When C16H17NO4 (P21) is calculated with r2SCAN+rVV10, the atomic volume is 9.0 A^3/atom.